the gas-phase dissociative ionization e⁻ + HfF4(SMe2) → HfF3(SMe2) + F⁺ + 2 e⁻ was studied in PBE0-D3(BJ)//ωB97X-D3(BJ) (remark: not checked against measurements), where its thermochemical threshold at 0 K equals 24.25 eV. Within TASK, a Ga DB (As_2O back-bonded) near Al₂O₃/GaAs(001) with Ga termination (GaAs side, 0.7 Å from interface 1, i.e. the upper (001) face of GaAs with cation termination meeting Al₂O₃) (remark: one site in one model; shallow levels aren't counted) is found to have a preferred charge state in the p-type limit (Fermi level at the GaAs VBM) of 1 e and a stable defect charge state at EF = EC of GaAs of -1 e. the Σ5 (310)[001] symmetric tilt grain boundary in CsCl-type IrAl was studied in PBEsol + Landauer transport (remark: the same calculation in r2SCAN missed its lab check on pure metals' clean boundaries), where its area-specific resistance equals 4.90 fΩ m², its electron reflection coefficient R (mean) equals 62.1 % and its G/A (Landauer) equals 0.1266 ×10¹⁵ S/m². Within PBE0-D3(BJ), gaseous Co(acnac)2 (acnac: 4-methylamino-3-penten-2-onato) (remark: a ground state's spin is unsure) is found to have an interatomic distance between the central cobalt atom and the nitrogen atom of the ligand of 1.962 Å, an interatomic distance between the central cobalt atom and the oxygen atom of the ligand of 1.926 Å, an IAO atomic charge at the Co center of 1.29 e and a QTAIM atomic charge q(Co) at the central atom of 1.32 e. a stack of α-In2Se3-type Ga2Se3 (fourfold side down), α-In2Se3-type Ga2Se3 (fourfold side up) and α-In2Se3-type Ga2Se3 (fourfold side down) (bottom to top) in AbBcA BcAaB AbBcA stacking (sites lettered from the bottom, anions in capitals) was studied in LDA (remark: not checked against measurements), where its interlayer spacing between layers 1 and 2 from the bottom (nearest atomic planes) equals 2.901 Å and its interlayer spacing between layers 2 and 3 from the bottom (nearest atomic planes) equals 3.141 Å. An In atom (neighbours O at 2.12, 2.18, 2.22, 2.36 and 2.41 Å; H at 2.16 Å; nearest metal Ga at 2.93 Å; 2.11 Å from the defect) at an O vacancy holding one H (charge 0; as H on metal; the missing O was bonded to 1 In, 1 Ga and 2 Zn; nearest metals Zn at 1.7 Å, In at 2.1 Å, Ga at 2.3 Å, Zn at 2.4 Å and In at 3.4 Å) in amorphous InGaZnO₄ quenched at 270 K/ps was studied in HSE06 on r²SCAN geometries (remark: not checked against measurements; a learned potential made the glass; it may ionize in a larger cell; this method's Ga and In couplings were 30 to 70% too small in two measured radicals; the isotropic part lacks core polarization; this form is never the stable one in HSE06), where its ¹¹⁵In Fermi contact hyperfine coupling equals 2018 MHz, its smallest-magnitude principal value of the ¹¹⁵In hyperfine tensor equals 1960 MHz, its ¹¹⁵In A-tensor principal value (middle by absolute value) equals 1962 MHz and its principal ¹¹⁵In hyperfine coupling constant of greatest magnitude equals 2132 MHz. A Si_Zn center in ZnO (1×10²⁰ cm⁻³ of defects in the +2 charge state, neglecting phonon-carrier scattering) was studied in r²SCAN + T-matrix and Boltzmann transport (remark: this method missed its lab check on dopants that give free carriers; the defect's scattering is probably a little low), where its average inverse relaxation time for phonon-defect scattering at 1.5 THz equals 1.8 ns⁻¹, its average inverse relaxation time for phonon-defect scattering at 2 THz equals 5.9 ns⁻¹, its average inverse relaxation time for phonon-defect scattering at 3 THz equals 65 ns⁻¹ and its average inverse relaxation time for phonon-defect scattering at 4 THz equals 82 ns⁻¹. the dissociation of PtF₂ into PtF and F in the gas phase was studied in PBE0-D3(BJ)//ωB97X-D3(BJ) (remark: not checked against measurements), where its bond strength (BDE, 0 K) equals 4.51 eV. the Cl-decorated interface (11.4 Cl/nm²) between two Si-terminated fluorite CoSi₂(111) crystals (layers listed bottom-up, with close-packed rows aligned and the two leads in twin orientation) was studied in r2SCAN (remark: an idealized interface), where its mean net atomic charge of interlayer Cl (Bader analysis) equals -0.71 e, its minimum Cl-Si internuclear distance equals 2.08 Å and its minimum Cl-Co internuclear distance equals 2.38 Å. MoCl5 adsorbed on a full inhibitor layer of 1,2,4-triazole (bound by triazole → C2H2N3* + ½ H2; 5.6 per nm²), less one molecule per cell, on bare TiN(100) slab (1.78 nm² periodic slab model) was studied in transition-state theory on r²SCAN+rVV10 (remark: not checked against measurements; with estimated vibrations), where its Arrhenius activation energy for molecular desorption (400 °C) equals 1.43 eV, its log10 of the prefactor of molecular desorption in s⁻¹ at 400 °C equals 19.3, its lg(k_des/s⁻¹), molecular desorption, T = 250 °C equals 5.5, its lg(k_des/s⁻¹), molecular desorption, T = 400 °C equals 8.6 and its lg(k_des/s⁻¹), molecular desorption, T = 550 °C equals 10.5. Within r²SCAN on r²SCAN+rVV10 geometries, a free-standing (011) film of 8 cation layers cut from polar orthorhombic (Pca21) HfO2 (polar axis c, with 1 × (O replaced by 2 Cl) on each face per 37 Å² cell) (remark: not checked against measurements; it may have no barrier to the lower form; only metastable) is found to have a vacuum level difference between the polar faces (positive minus negative) of -1.39 eV. the aqueous cleavage of the Hf-O bond of Hf(OH)3-OZr(OH)3 (a cluster model of doped or mixed HfO2) by HF with H3O⁺ (3 further explicit waters, etchant at 1 mol/L, its parts already together, a path on which the metal first binds the new group) was studied in PBE0-D3(BJ)/SMD//B3LYP-D4 (remark: this method missed its lab check; another path, with a much lower barrier, may be taken instead; the metal has fewer neighbors than in many solids, so may react far more easily than its film; the metal may hold too few waters; ωB97M-V's barriers on metals are below measured ones; forms with a further bridge, which can be much lower, were left out), where its largest free energy barrier at 25 °C measured from the reactants or any preceding minimum equals 63.6 kJ/mol and its log10 of the per-bond transition state theory rate in s⁻¹ at 25 °C with 1 M preformed etchant complex equals 1.6. Within HSE06 (partly with r²SCAN force constants) + T-matrix and Boltzmann transport, Bi on Al's site in wurtzite AlN (space group P63mc) (neutral, 1e20 defects/cm³) (remark: the same calculation in r2SCAN missed its lab check) is found to have an average inverse relaxation time for phonon-defect scattering at 2 THz of 190 ns⁻¹, an average inverse relaxation time for phonon-defect scattering at 3 THz of 260 ns⁻¹, an average inverse relaxation time for phonon-defect scattering at 4 THz of 81 ns⁻¹, an average inverse relaxation time for phonon-defect scattering at 6 THz of 87 ns⁻¹, an average inverse relaxation time for phonon-defect scattering at 8 THz of 120 ns⁻¹ and an average inverse relaxation time for phonon-defect scattering at 12 THz of 120 ns⁻¹. Within DLPNO-CCSD(T)/CBS//B3LYP-D4 plus ωB97M-V/SMD solvation, the aqueous cleavage of the Si-O bond of Si(OH)3-OCH3 (a cluster model of deposited SiO2) by HF (3 further explicit waters, etchant at 1 mol/L, associative path) (remark: this method missed its lab check) is found to have a ΔG of the product complex vs. separated reactants (25 °C) of -5.6 kJ/mol. Within r²SCAN+rVV10//rev-vdW-DF2, CH₃CCH₂* dissociation to CH₂CCH₂* + H* at the (0001) surface of cobalt (remark: not checked against measurements; the program warned about an electronic state) is found to have a reaction energy E_rxn, non-interacting separate adsorbates of 0.05 eV. Within LAK + Landauer transport, the Σ35 (513)[11-2] symmetric tilt grain boundary in bcc Mo (remark: the same calculation in r2SCAN missed its lab check) is found to have an area-specific resistance of 0.916 fΩ m², an electron reflection coefficient R (mean) of 51.4 % and a G/A (Landauer) of 0.5609 ×10¹⁵ S/m². Within HSE06 (relaxed in HSE06) + transition-state theory with r²SCAN prefactors, H_i in a-In-Zn-O (In:Zn = 2:1) (168-atom model no. 3) (remark: a learned potential made the glass; the activation energy is too high, to judge by measurements; the highest saddle's energy is only estimated) is found to have an activation energy Ea for diffusion of the defect with charge +1 between 100 and 400 °C of 1.63 eV and a log₁₀(D₀ / cm² s⁻¹) for charge state +1, 100–400 °C of -2.0. Within B2GP-PLYP-D3(BJ)//ωB97X-D3(BJ), the gas-phase dissociative electron attachment e⁻ + c-C4F6 → C4F5⁻ (SMILES F[C]1C(F)=C(F)C1(F)F) + F (parent molecule: hexafluorocyclobutene) (remark: not checked against measurements) is found to have a thermochemical threshold at 0 K of 2.72 eV. Within RPBE + Boltzmann transport, Ru2Al3 (space group I4/mmm) (remark: the same calculation in r2SCAN missed its lab check) is found to have a ρa(673 K), phonon-limited of 18.2 uOhm cm, a c-axis phonon-limited resistivity at 673 K of 62.7 uOhm cm and a directionally averaged electron-phonon resistivity at 673 K of 23.8 uOhm cm. Within a collision-limit estimate on ωB97M-V//PBE0-D3(BJ), the gas-phase reaction ZnH(CF3) → Zn(CF3) + H (remark: not checked against measurements) is found to have a log₁₀ of the upper-bound high-pressure-limit rate coefficient in s⁻¹ at 200 °C of -20.0, a log₁₀ of the upper-bound high-pressure-limit rate coefficient in s⁻¹ at 300 °C of -13.6 and a log₁₀ of the upper-bound high-pressure-limit rate coefficient in s⁻¹ at 400 °C of -9.1. The reaction [C2H6N]* + HfCl4 → Cl* + [C2H6N]HfCl3 at a full inhibitor layer of (dimethylamino)trimethylsilane (bound by SiMe3(NMe2) → SiC3H9* + C2H6N*; 1.3 per nm²) on bare C54-phase TiSi₂(001) (1.57 nm² periodic slab model) was studied in optB88-vdW//r²SCAN+rVV10 (remark: not checked against measurements; the slab has a lower form), where its overall reaction energy, separated reactants to separated products equals -0.49 eV. the reaction Cu(acac)* → Cu* + acac* on Al-terminated θ-CuAl2(001) (acac: acetylacetonate) was studied in RPBE//rev-vdW-DF2 (remark: the surface itself rearranges; the saddle has no imaginary mode on a rigid slab), where its activation energy from the adsorbed reactant equals 0.23 eV. Within transition-state theory on optB88-vdW//r²SCAN+rVV10, the reaction O-H* + Ta(NtBu)(NMe2)3 → O-Ta(NHtBu)(NMe2)3* (Ta(NtBu)(NMe2)3 = (tert-butylimido)tris(dimethylamido)tantalum) at a full inhibitor layer of (dimethylamino)trimethylsilane (bound by SiMe3(NMe2) + H* → SiC3H9* + C2H7N; 0.7 per nm²) on methylated a-SiO₂ (SiOCH model) with 2.8 Si-CH₃ and 1.4 OH per nm² (1.45 nm² supercell, gas pressure 10 Pa) (remark: not checked against measurements; one patch of a glass that a learned potential made; the slab may have a lower form; with estimated vibrations) is found to have a log k (base 10, k in s⁻¹) for the surface reaction from the adsorbed state at 250 °C of 3.9. Substitutional Mg on the W site at the maximum of the generalized stacking fault energy (GSFE) curve for 1/2[111̄] slip on the (112) plane in W (space group Im3̄m, cubic) was studied in r2SCAN (remark: not checked against measurements), where its E_seg at the site nearest the fault plane, negative for binding equals -0.551 eV. Within PBEsol ΔSCF on r²SCAN+rVV10 geometries, an O atom (bonded to C, and to Ru of the surface; one of 2 alike) of intact adsorbed RuCpEt(CO)2 on bare Ru(0001) (coverage 0.99 per nm²) (remark: not checked against measurements; at best metastable, as a reacted form is lower) is found to have a core-level O 1s binding-energy shift (relative to O bonded to C in gaseous RuCpEt(CO)2, after adding the adsorbate-free surface's work function) of -2.62 eV. the germanium–yttrium neutral-atom pair in isolation (energies in the center-of-mass system, classical scattering by the repulsive branch of the lowest state identified) was studied in scalar-relativistic LDA (remark: not checked against measurements), where its MTCS at 100 eV equals 4.36 Å², its MTCS at 300 eV equals 2.66 Å², its MTCS at 1000 eV equals 1.44 Å² and its MTCS at 3000 eV equals 0.764 Å². Within PBEsol, Be-doped wurtzite ZnO with Be on 8.33% of cation sites ((0001) film, +2% biaxial strain, one Zn₄₄Be₄O₄₈ SQS, single-domain) (remark: the same calculation in r2SCAN+rVV10 missed its lab check) is found to have a d33,f along the film normal of 7.84 pm/V. The reaction (O)2Al(OiPr)* + H2O → (O)2Al(OH)* + iPrOH (co-reactant's ligand exchange; following O-H* + AlMe2(OiPr) → O-AlMe(OiPr)* + CH4 and then O-H* + O-AlMe(OiPr)* → (O)2Al(OiPr)* + CH4; the grafted Al is bonded to one Al, two O and one OH of the surface) on hydroxyl-terminated α-Al₂O₃(0001), 15.3 bridging OH per nm² (1.37 nm² simulation cell) was studied in RPBE//r²SCAN+rVV10 (remark: r2SCAN+rVV10 missed its lab check on barriers), where its forward reaction barrier from the adsorbed state equals 0.53 eV, its transition state energy with respect to the isolated reactants equals 0.30 eV, its backward barrier from the adsorbed products equals 0.29 eV and its maximum uphill energy along the full pathway through desorption, from any state to any later one equals 0.53 eV. A free-standing 3.92 nm thick (111) film of Cu (space group Fm-3m) (19 atomic layers) was studied in r2SCAN (remark: not checked against measurements), where its excess energy with respect to bulk at 0 K equals 0.056 eV atom⁻¹ and its excess energy per unit nominal surface area at 0 K equals 1.53 J/m^2. gaseous CrOCl3⁺ (singlet, cation of: trichlorooxochromium) was studied in PBE0-D3(BJ)//ωB97X-D3(BJ), where its electronic energy of the triplet state with respect to the singlet state equals 1.08 eV. an interstitial B at the Σ5 symmetric tilt grain boundary (210)[001] in NiSi₂ with the fluorite (CaF2) structure (area per solute atom of 1.30 nm²) was studied in RPBE (remark: not checked against measurements; the fracture surfaces are metastable; the cut leaves faces that lie above the crystal's plain ones), where its change in Griffith work of interfacial separation per solute atom (Rice-Wang, negative if embrittling), solute at the energetically preferred site on either fracture surface equals 0.36 eV. Within ωB97M-V//ωB97X-D3(BJ), the gas-phase dissociation IrH2Cl2⁺ → IrHCl2⁺ + H (remark: not checked against measurements) is found to have a dissociation energy at 0 K of 3.02 eV.